First-principles data

| Compound | Symmetry | Method | Result |
|---|---|---|---|
| Ba2BiNPt | P4/mmm | r2SCAN+rVV10 | real part ε1 of the complex permittivity for 633 nm light 4.3; imaginary part of the relative permittivity at 633 nm 5.3 |
| BiCaInSn | Pmmm | r2SCAN+rVV10 | spectral width of the indefinite-permittivity range 0.00 eV; average interband ε₂ between 800 and 2500 nm 45 |